BLYP run on HfZrO₄ (P4̄m2), Ta_Hf, 1-in-4 replacement (remark: doubtful: it includes the strain energy of another functional's geometry) finished: energy of substitution = 3.65 eV
HSE06@PBE run on GeSiO₄(0 1 0) surface (P2₁/c), 4.3-Å-thick slab finished: theoretical VBM–CBM gap = 5.00 eV
DFT (PBE) run on NiFeB₂ (Amm2) finished: average DOS within approximately ±0.2 eV of the Fermi level = 0.449 states/eV per atom, Fermi velocity averaged over the Fermi surface = 2.866 10⁵ m/s, spin polarization near the Fermi level = 6.74 %, maximum local spin moment = 0.788 μ_B
DFT (PBEsol) run on pyrochlore Ti₂La₂O₇ (Fd3̄m) (remark: doubtful: it includes the strain energy of another functional's geometry) finished: E_f = -3.35 eV per atom
DFT (PBEsol) run on rocksalt LaSe(1 1 0) surface, 8.5-Å-thick slab finished: average DOS within approximately ±0.2 eV of the Fermi level = 0.732 states/eV per atom
PBE+D3 run on Cd₂SSe (R3̄m), Cl_S, 1-in-7 replacement finished: theoretical E_LUMO − E_HOMO = 0.000 eV
PBE+D3(BJ) run on InGaS2 (R3m), sheet, 1 layer finished: cleaving energy = 0.29 J m-2
DFT (PBEsol) run on NbAs2 (C2/m), (100) surface, 16.3 Å film finished: mean NN distance = 2.604 Å, film thickness t from the outermost nuclear positions = 14.55 Å, minimum distance between any two atoms = 2.472 Å
r2SCAN+SOC run on GeSiCSn (Pm), neutral Si vacancy (next to 4 Ge), 24-atom cell finished: average DOS within approximately ±0.4 eV of the Fermi level = 0.124 states/eV per atom
PW91 run on Ni2InBi (Pmn21), (100) surface, 8.1 Å film (remark: doubtful: it includes the strain energy of another functional's geometry) finished: surface formation energy = 0.92 J m-2
WC run on SnTaS₄, isolated sheet (remark: doubtful) finished: average DOS within approximately ±0.4 eV of the Fermi level = 0.306 states/eV per atom
PBE+D3(BJ) run on HfSSe (P3m1), isolated sheet, 4-layer stack finished: theoretical direct gap E_g,dir = 1.535 eV